Computed values

Formula, System, Functional, Remark, Hf 4f7/2 CLS relative to the substrate component [eV]
fluorine-terminated m-HfO₂(001) with a bridging F density of 7.6 nm⁻², "surface Hf atom (bonded to 4 O and 2 F, and to C of the adsorbate; 1.0 Å below the adsorbate-free surface's top heavy atom) beside intact adsorbed Ru(EtCp)2, θ = 0.95 nm⁻²", HSE06 ΔSCF on r2SCAN+rVV10 geometries, "its lab check passed, but had no case like this; one of several forms of this termination; the surface is metastable, as it has a lower form; less sure, as electrons probably drifted into a level that the hole pulls down; less sure for a transition metal in a compound", 0.05